DFT results

* kesterite-type Cu2ZnSnS4, +3% uniaxial strain along [001], other dimensions held: evGW0@r²SCAN calculated Eg (direct) 0.931 eV